Simulation summary

p(2×2) asymmetric-dimer reconstruction of clean Ge(100), surface Ge atom (bonded to 3 Ge, and to Pt of the adsorbate; 0.2 Å below the adsorbate-free surface's top heavy atom; one of 2 alike) beside intact adsorbed Pt(MeCp)Me3, adsorption density 0.78 nm⁻²; PBEsol ΔSCF on r2SCAN+rVV10 geometries (remark: its lab check passed, but had no case like this; partly dissociated, with a bond stretched by over 18%; a 3p hole stands in for the 3d one; at best metastable, as a reacted form is lower); Ge 3d5/2 binding energy (referenced to the vacuum level of the adsorbate-free surface, calibrated to one measured line): 33.31 eV; Ge 3d5/2 binding energy shift relative to the substrate peak: -0.51 eV